Simulation summary

compound & space group & system & functional & remark & result \\
\hline
adatom on Ru(0001) & - & reaction Ru* + 3 CO(g) → Ru(CO)3(g) at the added Ru atom (originally bonded to 3 Ru), lateral cell area of 1.57 nm² & RPBE//r2SCAN+rVV10 & not checked against measurements; its electronic state is in doubt & total reaction energy per atom removed -1.94 eV \\
Si3N4 glass & - & reaction Si-N + NH3 → Si-NH2 + H-N of one molecule with one Si-N bond, averaged over 3 representative bonds & rev-vdW-DF2 on r2SCAN+rVV10 geometries & barely checked against measurements; a learned potential made the glass; probably about 0.2 eV too low, to judge by coupled cluster on molecules; many such bonds gave no path; at some sites the attacked bond doesn't fully break; at some sites a higher saddle may lie on the way & reaction barrier measured from the free molecule and the empty glass 2.72 eV \\
non-polar orthorhombic (Pbcn) Hf0.5Zr0.5O2 with Sc on 6.25% of the cation sites and compensating vacancies on 1.56% of the O sites & - & clamped to the polar phase's (001) plane at -3% biaxial strain, in its own lowest orientation, one quasi-random Hf15Zr15Sc2O63 cell & r2SCAN+rVV10 & not checked against measurements & energy difference from the polar Pca2_1 film, E − E_film(Pca2_1) 44.2 meV per formula unit \\
monoclinic (P21/c) ZrO2 with Gd on 6.25% of the cation sites and compensating vacancies on 1.56% of the O sites & - & clamped to the polar phase's (001) plane at 0% biaxial strain, in its own lowest orientation, one quasi-random Zr30Gd2O63 cell & r2SCAN+rVV10 & not checked against measurements & energy difference from the polar Pca2_1 film, E − E_film(Pca2_1) -15.1 meV per formula unit \\
free-standing (01-11) film of 6 cation layers cut from hexagonal (P-3m1) La2O3 & - & 2×1 slab supercell, top and bottom each binding 3 H2O per 55 Å² cell, (hkl) in the 3.9 × 3.9 × 6.1 Å setting & LDA on r2SCAN+rVV10 geometries & not checked against measurements & energy relative to the bulk hexagonal (P-3m1) phase and free H2O at 0 K -143.0 meV per cation \\
gaseous SiFI3 & - & name: fluorotriiodosilane & ωB97M-V//ωB97X-D3(BJ) & - & vertical ionization potential 9.69 eV; adiabatic ionisation potential (AIP) 9.44 eV \\
HfCl4 + SiH(NH2)3 → HfHCl3 + SiCl(NH2)3 transition state (gas phase) & - & singlet path; second reactant: a molecular model of a hydride on nitride; surface modeled: silicon nitride & ωB97X-D3(BJ) & another of the model's groups binds in the highest saddle, which may lie too low & absolute frequency of the imaginary mode 84 cm⁻¹; additional inter-reactant Hf–N bond distance 2.33 Å; Hf-N Mayer bond order (extra bond between the reactants) 0.43; additional inter-reactant Hf–Si bond distance 3.02 Å; Hf-Si Mayer bond order (extra bond between the reactants) 0.15; sum of Hirshfeld charges on the atoms of the first reactant -0.19 e \\
sinoite (N2OSi2) & - & substitutional F on the O site, charge +1, atom: O with 2 Si at 1.62 Å, 3.3 Å from the defect & PBEsol ΔSCF on r2SCAN geometries & such values missed their lab check & ΔBE(O 1s) vs. defect-free bulk 0.67 eV \\
NiSi2 & Fm-3m, #225 & F interstitial & LAK + defect scattering theory & not checked against measurements; the real crystal may never be dilute in its defects; may not be converged with the cell's size & Δρ0/c in the dilute limit 0.929 μΩ cm per at.% \\
polar orthorhombic (Pca21) ZrO2 with Ca on 3.12% of the cation sites and compensating vacancies on 1.56% of the O sites & - & epitaxial constraint: polar phase (001), biaxial strain -2%, orientation of lowest energy for this phase, 1 SQS, Zr31CaO63 & HSE06 on r2SCAN+rVV10 geometries & not checked against measurements & E_HOMO − E_HOMO(polar Pca2_1 film), anion-aligned -0.05 eV; conduction-band-minimum shift from the polar Pca21 film's value, anion-aligned -0.05 eV \\
(0001)-oriented α-Al2O3 with its surface hydroxylated to 15.3 bridging OH per nm² & - & O atom (in CH3O3S, which has no bond to the surface; bonded to S; accepting 2 H bonds from O) of reacted MeSO3H (split into CH3O3S (with no bond to the surface) and H (on O)), surface concentration Γ = 0.73 nm⁻² & HSE06 ΔSCF on r2SCAN+rVV10 geometries & not checked against measurements; other products may be lower & O 1s BE shift (ref. S-bonded O in MeSO3H gas) -2.31 eV \\
the aqueous cleavage of the In-As bond of In(OH)2(H2O)-AsH2 (a cluster model of InAs) by water & - & 3 further explicit waters, in pure water, hydrolysis & r2SCAN-D4/SMD//B3LYP-D4 & this method missed its lab check; the change with temperature is unreliable; the metal has fewer neighbors than in many solids, so may react far more easily than its film; the metal may hold too few waters; ωB97M-V's barriers on metals are below measured ones & common logarithm of the transition-state theory (TST) rate per bond per second in pure water at 80 °C -0.2; common logarithm of the transition-state theory (TST) rate per bond per second in pure water at 160 °C 0.7 \\
GaN & - & substitutional P on the N site next to a H interstitial, most stable configuration of each charge state & DD-r2SCAN & not checked against measurements & min eig(Pij), elastic dipole tensor, q = -1, EF − E_VBM = 0 (positive for expansion) 21.2 eV; P2 (principal elastic dipole components ordered P1 ≤ P2 ≤ P3, positive = expansive), q = -1, EF = E_VBM 21.5 eV; most positive principal value of the elastic dipole tensor for charge state -1, Fermi level pinned at the VBM (positive for an expansive defect) 28.3 eV \\
H3O⁺-promoted acid hydrolysis of the Si-F bond of the halogen-etched Si model cluster Si(SiH3)3-F in water & - & no further explicit waters, etchant at 1 mol/L, direct path with no adduct & ωB97M-V/SMD//B3LYP-D4 & this method missed its lab check; the change with temperature is unreliable; with so few waters the separated reactants lie too high, so the etchant seems too reactive & activation free energy at 80 °C (largest rise from the reactants or any earlier minimum) 188.7 kJ/mol; log₁₀(k_TST/s⁻¹) per bond (80 °C, [etchant] = 1 M) -15.0; activation free energy at 160 °C (largest rise from the reactants or any earlier minimum) 197.9 kJ/mol; log₁₀(k_TST/s⁻¹) per bond (160 °C, [etchant] = 1 M) -10.9 \\
bixbyite In2O3 & Ia-3, #206 & Pd interstitial, atoms exchanged with reservoirs of the pure elements & rev-vdW-DF2 with HSE06 band edges & a lower state may be missing; not checked against measurements & defect formation energy at mid-gap 2.18 eV; lowest-formation-energy charge state at midgap 2 e \\
gaseous NiF(acac) & - & name: (acetylacetonato)fluoronickel & B2GP-PLYP-D3(BJ)//ωB97X-D3(BJ) & not checked against measurements & vertical ionization potential 9.31 eV; adiabatic electron affinity 1.79 eV; vertical electron detachment energy of the anion 2.11 eV \\